Within HSE06, ZrRh2Cu [Fm-3m] is found to have a wavenumber of the lowest-lying optical phonon at the Brillouin zone centre (negative if imaginary) of 161.4 cm^-1.
Within r2SCAN+rVV10, WNbC$_{2}$ [Pmm2, No. 25] is found to have an average DOS within approximately ±0.2 eV of the Fermi level of 0.602 states/eV per atom and a ⟨v$_{F}$⟩ of 3.736 10⁵ m/s.
Hf$_{2}$GeN$_{4}$ [P$\bar{3}$m1, No. 164] was studied in PBEsol, where its enthalpy of formation equals -0.8 eV/atom.
Within PET-MAD-S 1.6+D3(BJ) (machine-learned potential), TaNO [I41md] (-4.5% biaxial strain in the (001) plane) is found to have a wavenumber of the lowest-lying optical phonon at the Brillouin zone centre (negative if imaginary) of -63.60 cm^-1.